Calculated properties

G0W0@r²SCAN (with r²SCAN's spin-orbit coupling added) gives ordered CdTe0.5Se0.5 (space group P-4m2) a calculated excess of the least direct gap over the band gap by G0W0 with spin-orbit coupling of 0.00 eV.